Compound	Symmetry	System	Theory	Remark	Result
trigonal silicon dioxide (SiO2)	P3_121, trigonal	α-quartz structure, in shear on (0001) along [-12-10], other stresses relaxed	RPBE	the indices depend on the axes' setting, which may be turned 180° about c from the usual one	shear stress based on instantaneous area at a shear strain γ of 10.5% 5.32 GPa
hexagonal gallium(III) nitride (GaN)	P6_3mc, hexagonal	wurtzite structure, in shear on (10-10) along [0001], other stresses relaxed	RPBE	-	shear stress based on instantaneous area at a shear strain γ of 1.4% 1.22 GPa; shear stress based on instantaneous area at a shear strain γ of 3.5% 3.04 GPa; shear stress based on instantaneous area at a shear strain γ of 7% 6.05 GPa; shear stress based on instantaneous area at a shear strain γ of 10.5% 9.02 GPa; shear stress based on instantaneous area at a shear strain γ of 14% 11.9 GPa; shear stress based on instantaneous area at a shear strain γ of 17.5% 14.7 GPa
aluminum nitride (AlN)	P6_3mc, hexagonal	ordered C-for-N substitution (1 per 8 N sites), wurtzite structure, neutral Al8N7C cell of symmetry Cm, in shear on (10-10) along [-12-10], other stresses relaxed	RPBE	the magnetic moment jumps along the path; the cell distorts with no load, and only one orientation of that was followed	shear stress based on instantaneous area at a shear strain γ of 21% 14.7 GPa; shear stress based on instantaneous area at a shear strain γ of 22.8% 14.9 GPa; shear stress based on instantaneous area at a shear strain γ of 24.5% 14.7 GPa; shear stress based on instantaneous area at a shear strain γ of 28% 12.1 GPa
hexagonal tantalum mononitride (TaN)	P-6m2, hexagonal	WC-type structure, in shear on (0001) along [2-1-10], other stresses relaxed	RPBE	past the first instability in r2SCAN	shear stress based on instantaneous area at a shear strain γ of 17.5% 31.1 GPa; shear stress based on instantaneous area at a shear strain γ of 21% 33.7 GPa; shear stress based on instantaneous area at a shear strain γ of 24.5% 34.7 GPa; shear stress based on instantaneous area at a shear strain γ of 26.2% 34.2 GPa; shear stress based on instantaneous area at a shear strain γ of 28% 33.0 GPa
silicon (Si)	Fd-3m, cubic	ordered Ge-for-Si substitution (1 per 8 Si sites), neutral Si7Ge cell of symmetry P-43m, in shear on (111) along [11-2], other stresses relaxed	DFT (r2SCAN)	-	shear stress based on instantaneous area at a shear strain γ of 42% 8.82 GPa; shear stress based on instantaneous area at a shear strain γ of 45.5% 8.15 GPa
cubic gallium(III) arsenide (GaAs)	F-43m, cubic	under a constant hydrostatic pressure of 4 GPa, in shear on (111) along [11-2], other stresses relaxed, stress and strain counted from the hydrostatic state	RPBE	-	shear stress based on instantaneous area at a shear strain γ of 21% 4.60 GPa; shear stress based on instantaneous area at a shear strain γ of 24.5% 4.84 GPa; shear stress based on instantaneous area at a shear strain γ of 28% 4.90 GPa; shear stress based on instantaneous area at a shear strain γ of 31.5% 4.84 GPa; shear stress based on instantaneous area at a shear strain γ of 35% 4.66 GPa
InP	F-43m	in shear on (111) along [1-10], other stresses relaxed	RPBE	-	shear stress based on instantaneous area at a shear strain γ of 21% 4.18 GPa; shear stress based on instantaneous area at a shear strain γ of 24.5% 4.56 GPa; shear stress based on instantaneous area at a shear strain γ of 28% 4.83 GPa; shear stress based on instantaneous area at a shear strain γ of 31.5% 4.96 GPa; shear stress based on instantaneous area at a shear strain γ of 33.4% 4.99 GPa; shear stress based on instantaneous area at a shear strain γ of 35% 4.97 GPa
cubic germanium (Ge)	Fd-3m, cubic	in shear on (001) along [110], other stresses relaxed	DFT (r2SCAN)	-	shear stress based on instantaneous area at a shear strain γ of 21% 10.6 GPa; shear stress based on instantaneous area at a shear strain γ of 24.5% 11.3 GPa; shear stress based on instantaneous area at a shear strain γ of 26.8% 11.4 GPa; shear stress based on instantaneous area at a shear strain γ of 28% 11.3 GPa; shear stress based on instantaneous area at a shear strain γ of 29.8% 11.1 GPa; shear stress based on instantaneous area at a shear strain γ of 31.5% 10.8 GPa
Cu	Fm-3m	under a constant hydrostatic pressure of 8 GPa, in shear on (111) along [11-2], other stresses relaxed, stress and strain counted from the hydrostatic state	RPBE	-	shear stress based on instantaneous area at a shear strain γ of 15.8% 2.26 GPa; shear stress based on instantaneous area at a shear strain γ of 17.5% 2.15 GPa
W	Im-3m	under a constant hydrostatic pressure of 4 GPa, in shear on (112) along [-1-11], other stresses relaxed, stress and strain counted from the hydrostatic state	RPBE	-	shear stress based on instantaneous area at a shear strain γ of 19.2% 17.2 GPa; shear stress based on instantaneous area at a shear strain γ of 21% 16.5 GPa
cubic zirconium mononitride (ZrN)	Fm-3m, cubic	in shear on (001) along [110], other stresses relaxed	DFT (r2SCAN)	-	shear stress based on instantaneous area at a shear strain γ of 21% 26.0 GPa; shear stress based on instantaneous area at a shear strain γ of 24.5% 28.5 GPa; shear stress based on instantaneous area at a shear strain γ of 28% 29.6 GPa; shear stress based on instantaneous area at a shear strain γ of 31.5% 29.4 GPa; shear stress based on instantaneous area at a shear strain γ of 35% 27.9 GPa
hexagonal zinc(II) oxide (ZnO)	P6_3mc, hexagonal	wurtzite structure, in shear on (10-10) along [-12-10], other stresses relaxed	DFT-PBEsol	-	shear stress based on instantaneous area at a shear strain γ of 1.4% 0.55 GPa; shear stress based on instantaneous area at a shear strain γ of 3.5% 1.38 GPa; shear stress based on instantaneous area at a shear strain γ of 7% 2.71 GPa; shear stress based on instantaneous area at a shear strain γ of 10.5% 3.96 GPa; shear stress based on instantaneous area at a shear strain γ of 14% 5.10 GPa; shear stress based on instantaneous area at a shear strain γ of 17.5% 6.01 GPa
cubic niobium metal (Nb)	Im-3m, cubic	in shear on (001) along [100], other stresses relaxed	DFT-PBEsol	-	shear stress based on instantaneous area at a shear strain γ of 1.4% 0.25 GPa; shear stress based on instantaneous area at a shear strain γ of 3.5% 0.46 GPa; shear stress based on instantaneous area at a shear strain γ of 4.4% 0.48 GPa; shear stress based on instantaneous area at a shear strain γ of 5.2% 0.54 GPa; shear stress based on instantaneous area at a shear strain γ of 7% 1.00 GPa; shear stress based on instantaneous area at a shear strain γ of 10.5% 2.61 GPa